When amorphous Al61Ba39 oxynitride with 17% N is calculated with r2SCAN (remark: a learned potential made the glass), the ε(0) is 12.662.
When amorphous As₁₈Se₈₂ (at.%) is calculated with r²SCAN+rVV10 (remark: a learned potential made the glass), the density is 4.28 g/cm³.
When Sb_Ga in amorphous O₆₀Ga₄₀ (arithmetic mean over sites) is calculated with r2SCAN (remark: the same calculation in HSE06 failed its lab check; a learned potential made the glass), the ε(+/2+) − Ev is 2.07 eV, the ε(0/+) − Ev is 1.42 eV, the acceptor ionization energy (−/0) is 3.69 eV and the ε(0/2+) − Ev is 1.74 eV.
We ran r²SCAN+rVV10 on amorphous Y39Hf38La23 oxynitride with 45% N (remark: a learned potential made the glass) and found that its harmonic lattice specific heat CV at 500 K is 0.350 J g⁻¹ K⁻¹ and its harmonic lattice specific heat CV at 600 K is 0.359 J g⁻¹ K⁻¹.
We ran r²SCAN+rVV10 on amorphous (SiO₂)₀.₇₁₈(B₂O₃)₀.₁₇₆(ZrO₂)₀.₁₀₆ (remark: a learned potential made the glass; this method failed its lab check; its conductivities tend to be low) and found that its thermal conductivity (Allen-Feldman, 100 K) is 0.380 W/(m K), its thermal conductivity (Allen-Feldman, 150 K) is 0.504 W/(m K), its thermal conductivity (Allen-Feldman, 200 K) is 0.591 W/(m K), its thermal conductivity (Allen-Feldman, 250 K) is 0.655 W/(m K), its thermal conductivity (Allen-Feldman, 400 K) is 0.776 W/(m K) and its thermal conductivity (Allen-Feldman, 500 K) is 0.824 W/(m K).
When amorphous Fe₆₅B₂₉P₆ (at.%) is calculated with r2SCAN (remark: a learned potential made the glass), the harmonic lattice specific heat CV at 500 K is 0.558 J g⁻¹ K⁻¹ and the harmonic lattice specific heat CV at 600 K is 0.571 J g⁻¹ K⁻¹.
When amorphous (In₂O₃)₀.₃₄₂(SiO₂)₀.₃₄₉(SnO₂)₀.₃₀₉ is calculated with r²SCAN+rVV10 (remark: a learned potential made the glass; this method failed its lab check; its conductivities tend to be low), the thermal conductivity (Allen-Feldman, 100 K) is 0.372 W/(m K), the thermal conductivity (Allen-Feldman, 150 K) is 0.482 W/(m K), the thermal conductivity (Allen-Feldman, 200 K) is 0.555 W/(m K), the thermal conductivity (Allen-Feldman, 250 K) is 0.606 W/(m K), the thermal conductivity (Allen-Feldman, 400 K) is 0.686 W/(m K) and the thermal conductivity (Allen-Feldman, 500 K) is 0.712 W/(m K).
When amorphous Si₀.₉₁Al₀.₀₉O₁.₇N₀.₁₇ is calculated with r2SCAN (remark: a learned potential made the glass), the ε(0) is 4.378.
When amorphous Ge23As20In6S51 is calculated with r²SCAN+rVV10 (remark: a learned potential made the glass; its conductivities tend to be high), the Cahill-Pohl minimum thermal conductivity at 300 K is 0.39 W/(m K), the high-temperature limit of the Cahill-Pohl minimum thermal conductivity is 0.40 W/(m K), the longitudinal sound velocity is 3.00 km s⁻¹ and the shear-wave velocity VS is 1.65 km s⁻¹.
When amorphous Ge₂₇Te₂₃S₅₀ (at.%) is calculated with r²SCAN+rVV10 (remark: a learned potential made the glass), the density is 3.51 g/cm³.
When amorphous Ni50B40W10 is calculated with r2SCAN (remark: a learned potential made the glass), the density is 9.37 g/cm³.
When amorphous Hf₀.₇₉Y₀.₂₁O₀.₈₃N₀.₇₁ is calculated with r2SCAN (remark: a learned potential made the glass), the ε(0) is 23.266.
When amorphous TiO₂–ZrO₂ (64 mol% TiO₂, 36 mol% ZrO₂) is calculated with r2SCAN (remark: a learned potential made the glass), the ε(0) is 28.389.
When Br_O in amorphous O₆₆.₆₇Hf₃₃.₃₃ (arithmetic mean over sites) is calculated with r2SCAN (remark: the same calculation in HSE06 failed its lab check; a learned potential made the glass), the ε(0/+) − Ev is 3.74 eV, the acceptor ionization energy (−/0) is 3.77 eV and the ε(−/+) − Ev is 3.76 eV.
When amorphous Ge₂₅As₁₄Se₆₁ (at.%) is calculated with r²SCAN+rVV10 (remark: a learned potential made the glass; this method failed its lab check; its conductivities tend to be low), the Allen–Feldman (AF) thermal conductivity at T = 300 K is 0.150 W/(m K) and the thermal diffusivity α at 300 K is 0.115 mm²/s.
We ran r2SCAN on amorphous Zr75Cu25 (remark: a learned potential made the glass) and found that its density is 6.874 g/cm³, its mean coordination is 12.237, its bond length averaged over all bonds is 3.064 Å and its per-atom formation energy is 0.028 eV per atom.